Formula; Symmetry; System; Method; Remark; Result
Al2S2Te; I41md; -; hybrid DFT (HSE06); -; electron effective mass m* 0.52 m_0
potassium calcium iodide; R-3; -; DFT (LDA); doubtful; harmonic mean of the directional hole effective masses 1.097 m_0
luzonite-type Ga₃InN₄; -; +2% uniaxial strain along [110], other dimensions held; DFT (r2SCAN); -; "elastic strain energy 4.784 meV/atom; longitudinal stress in uniaxial tension (+) or compression (−) 6.320 GPa"
OS₂Sc₂; Cmc2₁; -; rVV10; -; electron effective mass m* 0.87 m_0
B2 AgLa; -; -; DFT (r2SCAN); -; "density of electronic states g(E) within roughly 0.2 eV on either side of the Fermi level 0.853 states/eV per atom; mean Fermi velocity ⟨v_F⟩ 5.304 10⁵ m/s; direction-averaged ω_p 5.060 eV; mean ρ_0 × λ over crystal directions 12.29 10⁻¹⁶ Ω m²"
Cd₂S₄Se₃Zn₅; R3m; -; PET-OMAD-S (machine-learned potential); -; "lowest optical phonon frequency at Γ (imaginary shown as negative) 26.33 1/cm; lattice thermal conductivity at 300 K, averaged over x, y and z 5.425 W/m-K; lattice thermal conductivity perpendicular to the c axis at 300 K 5.826 W/m-K; κ_ph ∥ c at 300 K 4.624 W/m-K; average lattice thermal conductivity of the isotopically pure crystal at 300 K 5.591 W/m-K"
AuHf₄Ir; P4/mmm; -; hybrid DFT (HSE06); -; heat of formation -0.60 eV/atom
TaGe2; P6222; +2.25% shear strain between [0001] and [1-100]; hybrid DFT (HSE06); -; lowest optical phonon frequency at Γ (imaginary shown as negative) 69.15 1/cm
MnNb₃Ta₂; R-3m; -; DFT (r2SCAN); -; "mean nearest-neighbour (NN) spacing 2.695 Å; a-axis lattice constant 5.442 Å; lattice parameter c 12.09 Å; mean bond length between the Nb site and its 6 nearest neighbours 2.665 Å"
manganese gallate; P-3m1; -; hybrid DFT (HSE06); not the ground state; theoretical bandgap energy 0.00 eV
CuPSe; Pmn21; -; hybrid DFT (HSE06); -; density of electronic states g(E) within roughly 0.2 eV on either side of the Fermi level 0.291 states/eV per atom
InS₆Sc₃Tl₂; C2/m; -; DFT (r2SCAN); -; volume 23.1 Å^3/atom
Cu₃PdPt₂; P4/mmm; -; EAM (force field); doubtful: it relaxed to a cell whose proportions differ from the given one's by over 8%; bulk modulus B_0 172 GPa
Ge₂PbSn; P3m1; -; mTASK; -; density of electronic states g(E) within roughly 0.4 eV on either side of the Fermi level 0.061 states/eV per atom
Fe3PdC; Pm-3m; -; DFT (r2SCAN); -; theoretical bandgap energy 0.00 eV
SnYZr; P4/nmm; -; SevenNet-0 (machine-learned potential); -; volume 26.5 Å^3/atom